First-principles data

Ti$_{3}$Cu$_{2}$Al$_{4}$ in C2/m, (010) surface plane, 6.4 Å slab by AM05 -> electron work function 4.17 eV
NaCl-type plutonium bismuthide, (110) surface plane, 13.4 Å slab by PBEsol+SOC (remark: not the ground state) -> electron work function 3.65 eV
Ti3Se4 in P63/m, N substituting for Se (6-fold site), 1 in 16 by DFT-LDA (remark: doubtful: it includes the strain energy of another functional's geometry) -> substitutional energy 0.28 eV
Mg$_{2}$Ti$_{3}$In in Amm2 by vdW-DF -> density of electronic states g(E) within roughly 0.4 eV on either side of the Fermi level 1.064 states/eV per atom
Ru$_{3}$Ga$_{2}$Al in Cmmm, (010) surface plane, 6.3 Å slab by PBEsol+DMFT -> calculated VBM–CBM gap 0.00 eV
V7Pt in Im-3m, Cu substituting for Pt, 1 in 4 by DFT-LDA -> density of electronic states g(E) within roughly 0.4 eV on either side of the Fermi level 1.267 states/eV per atom
Zr2Ti3C5 in Immm, (001) surface, 7.9 Å film by GGA-PBEsol -> density of electronic states g(E) within roughly 0.2 eV on either side of the Fermi level 0.353 states/eV per atom
Pb$_{4}$SSe$_{2}$Te in P4/mmm, (110) surface plane, 15.4 Å slab by r²SCAN -> electron affinity χ 3.74 eV